DFT results

formula & symmetry & method & result \\
\hline
Ce1 Cl8 Cu1 Rb2 & P-1 & r2SCAN+U+rVV10 & electrons per atom (filled shells, Rb 4p) 6.0; band centre from the valence band top (filled shells, Rb 4p) -8.50 eV; electrons per atom (filled shells, Ce 5d) 2.0; electrons per atom (filled shells, Ce 4f) 1.0; band centre from the valence band top (filled shells, Ce 4f) -1.16 eV; electrons per atom (filled shells, Cu 3d) 9.3 \\
Ca1 Li1 N3 U1 & P21/m & r2SCAN + SOC & valence spin splitting 0.00 meV; valence spin splitting coefficient α 0.00 eV Å; conduction spin splitting 0.00 meV; conduction spin splitting coefficient α 0.00 eV Å \\
Ca3Ga2Ge4 & C2/m & r²SCAN & elastic constant (C44) 25.7 GPa; elastic constant (C55) 36.1 GPa; elastic constant (C66) 38.7 GPa; elastic constant (C15) 1.1 GPa; elastic constant (C25) -8.8 GPa; elastic constant (C35) -5.4 GPa \\
Ca1 Cu2 H6 Sr1 & C2/c & r²SCAN & mean Bader basin volume (Sr) 19.0 Å³; mean Bader basin volume (Ca) 13.3 Å³; mean Bader basin volume (Cu) 17.4 Å³; mean Bader basin volume (H) 8.9 Å³ \\